Calculated properties

Ni5Nb4O15 (0001) surface (space group #147), slab: large by the study of adsorption in HSE06 (starting from r2SCAN's structures) -> adsorption energy of OH by HSE06 1.33 eV
Ba3V4O13 (100) surface (space group #15) by the study of adsorption in HSE06 (starting from r2SCAN's structures) -> adsorption energy of OH by HSE06 2.46 eV
Mg2RhHfTaO8 (100) surface (space group #5), slab: large by the study of adsorption in HSE06 (starting from r2SCAN's structures) -> adsorption energy of OH by HSE06 1.71 eV
Bi8Al2CrSi9O36 (010) surface (space group #6), slab: large by the study of adsorption in HSE06 (starting from r2SCAN's structures) (remark: on one of two sides that nearly tie) -> adsorption energy of OH by HSE06 2.61 eV